DFT results

V(O)–Cl(O) in cuprite (Cu2O) was studied in HSE (remark: the host may rearrange around Cl_O(-1)), where its E_b (Fermi level at the conduction band minimum, energy released on pairing) equals 0.31 eV.
Within r²SCAN, the (001) surface plane of ZnHfN2 (zinc hafnium nitride) [I41/amd, no. 141] (N termination above ZnHf) is found to have a surface formation energy of 1.10 J/m2.
the GeAs2Te4(10-110) surface [R-3m, no. 166] (Te termination above As, from the bulk band edges) was studied in HSE, where its electron affinity (EA) equals 4.16 eV.
Within r²SCAN+rVV10 with HSE06 band edges, In on Cd's site in Cd(CH4N2S)2(SCN)2·2H2O [P-1] is found to have a donor level (1+/0) above E_v of 2.76 eV, a donor ionization energy (1+/0) of 1.97 eV, an acceptor ionization energy (0/1-) of 2.91 eV and an acceptor level (0/1-) below E_c of 1.82 eV.
The (100) surface plane of SrBi2O4 (strontium bismuth oxide) [C2/m, no. 12] (Bi termination above 2 O) was studied in r²SCAN+rVV10, where its cleavage energy equals 22.7 meV/Å² and its scalar surface stress ½ Tr f (positive if tensile) equals 0.1 N/m.
Within r²SCAN, Mg7Al22O40 (magnesium aluminum oxide) [Cm, no. 8] is found to have a formation enthalpy of -3.23 eV per atom.
Within r²SCAN, the intermetallic Hf2Al3(111) surface [Fdd2, no. 43] (Al termination above Al and Hf) is found to have an electron work function of 4.41 eV.
Within HSE, B on Zn's site in wurtzite ZnO [P63mc] (remark: further charges may be stable) is found to have a donor ionization energy (1+/0) of 0.03 eV.
the ZnGeAsP(110) surface [Cc, no. 9] (half a plane of As termination above Zn, from the bulk band edges) was studied in r²SCAN, where its electron affinity (EA) equals 3.62 eV.
Within r²SCAN, the Ti2CN(10-11) surface [R-3m, no. 166] (half a plane of N termination above Ti) is found to have a scalar surface stress ½ Tr f (positive if tensile) of -0.2 N/m.
The (100) surface of SrMgSi [Pnma] (ending in Sr over Mg, from the bulk band edges) was studied in HSE, where its electron affinity (EA) equals 1.53 eV.
Within r²SCAN, a random alloy of Hf0.5Zr0.5N [Fm-3m] is found to have an average Hf–N nearest-neighbor distance of 2.26 angstrom and an average Zr–N nearest-neighbor distance of 2.30 angstrom.